First-principles data

| Crystal | Symmetry | Case | Method | Result | experiment |
|---|---|---|---|---|---|
| SrTeF₆ | C2/m, no. 12 | (100)-oriented surface, 8.9 Å slab | HSE06 | calculated direct band gap 6.441 eV | - |
| CdHgZnS₃ | P2₁, no. 4 | (100)-oriented surface, 12.0 Å slab | BEEF-vdW | calculated direct band gap 1.472 eV | - |
| Cs2TeCl4I2 | I4/mmm | - | PBEsol | calculated direct band gap 1.949 eV | - |
| HfZrSnS₆ | R3, no. 146 | 2D sheet, 2L | HSE06+D3 | calculated direct band gap 1.992 eV | - |
| YHOSe | P2₁/m, no. 11 | (110)-oriented surface, 12.5 Å slab | PBEsol | calculated direct band gap 1.897 eV | - |
| wurtzite MgS | - | (112̄0)-oriented surface, 6.0 Å slab | HSE06 | calculated direct band gap 4.284 eV | - |
| Bi2SSe2 | Pnma | - | HSE06 | calculated direct band gap 1.667 eV | - |
| P₂WO₈ | P3̄m1, no. 164 | - | optB86b-vdW | calculated direct band gap 1.865 eV | - |
| Cs₂Tl₃Cl₅ | C2/m, no. 12 | - | HSEsol | calculated direct band gap 3.887 eV | - |
| HgZn₄S₄Se | Imm2, no. 44 | (010)-oriented surface, 7.8 Å slab | HSE06 | calculated direct band gap 2.441 eV | - |
| Ba₂PbF₆ | Immm, no. 71 | (001)-oriented surface, 6.4 Å slab | PBEsol | calculated direct band gap 4.823 eV | - |
| AgInSeTe | Cc | (010) surface, 13.3 Å film | TASK | calculated direct band gap 1.617 eV | - |
| Ba₃AlN₃ | P6₃/m, no. 176 | - | PBEsol | calculated direct band gap 0.387 eV | - |
| alpha-Ga2O3 | R-3c | (11-20) surface, 5.0 Å film | HSE06 | calculated direct band gap 3.273 eV | bulk Ga2O3 (α (corundum), R-3c): smallest direct gap = 5.3 eV |
| LiSeAsS | Cm, no. 8 | (010)-oriented surface, 10.6 Å slab | HSEsol | calculated direct band gap 1.512 eV | - |
| NaCdSbS₃ | C2/c, no. 15 | - | HSE06 | calculated direct band gap 2.868 eV | - |
| Zn3S2Te | P3m1 | (11-20) surface, 7.9 Å film | PBEsol | calculated direct band gap 1.920 eV | - |
| CdZn₂S₃ | Cc, no. 9 | (010)-oriented surface, 17.6 Å slab | PBEsol | calculated direct band gap 1.834 eV | - |
| LaAgSeTe | R-3m | (11-20) surface, 9.5 Å film | PBEsol | calculated direct band gap 1.617 eV | - |
| MgCd₂STe₂ | Imm2, no. 44 | (010)-oriented surface, 19.9 Å slab | HSE06 | calculated direct band gap 2.104 eV | - |
| Al₃BNP₃ | Cm, no. 8 | (010)-oriented surface, 7.0 Å slab | HSE06 | calculated direct band gap 1.954 eV | - |
| Li₅NBr₂ | Immm, no. 71 | (010)-oriented surface, 9.0 Å slab | HISS | calculated direct band gap 2.420 eV | - |
| Nb₂Mo₂O₁₁ | R3̄m, no. 166 | 2D sheet, 2L | HSE12 | calculated direct band gap 4.111 eV; mh* (harmonic average over directions) 1.391 m₀ | - |
| In2TeMoO8 | Cmmm | (010) surface, 6.9 Å film | PBEsol | calculated direct band gap 0.877 eV | - |
| Ag₄SiO₄ | P4₂/n, no. 86 | (001)-oriented surface, 4.6 Å slab | HSE12s | calculated direct band gap 1.719 eV | - |
| SrBiO2Br | P21/m | - | PBEsol | calculated direct band gap 3.808 eV | - |
| InAl₃As₂Sb₂ | P3m1, no. 156 | (112̄0)-oriented surface, 6.4 Å slab | HSE06 | calculated direct band gap 1.232 eV | - |
| CaMgF4 | C2/c | (001) surface, 7.8 Å film | LDA | calculated direct band gap 5.941 eV | - |
| ZrSnS₃Se | Cm, no. 8 | 2D sheet, 1 monolayer | HSE06+D3 | calculated direct band gap 1.661 eV | - |
| TlI₃ | Pnma, no. 62 | (001)-oriented surface, 9.6 Å slab | HSE06 | calculated direct band gap 2.761 eV | - |
| ordered Cd₀.₈Zn₀.₂Se | R3m, no. 160 | (112̄0)-oriented surface, 6.3 Å slab | LDA | calculated direct band gap 1.454 eV | - |
| ordered Cs₀.₅K₀.₅C | Pnma, no. 62 | (010)-oriented surface, 14.6 Å slab | HISS | calculated direct band gap 3.890 eV | - |